DFT results

Formula	Space group	Case	Functional	Calculated band gap [eV]
Ba2HfS2Te2	I4/mmm	-	revM06	2.24
Pd2Ta5	I4/mmm	+1.6% biaxial strain in the (001) plane	r²SCAN	0.00
HfZrNbTe6	P3m1	+1.6% biaxial strain in the (0001) plane, other dimensions held	HSE03	0.00
XeF2	I4/mmm	at 2 GPa	rVV10	1.97
SnCd2S3	Immm	-	rev-vdW-DF2	0.00
AuInSn	P63mc	-	HSE	0.00
Mg2RbCsSb2	P4mm	-	LDA	0.89
Sn2HfS3Se3	R3	-	OFR2	0.56